Computed values

- rhombohedral Ba2Sr(PO4)2 [No. 166]: G0W0@r²SCAN calculated G₀W₀ gap 8.54 eV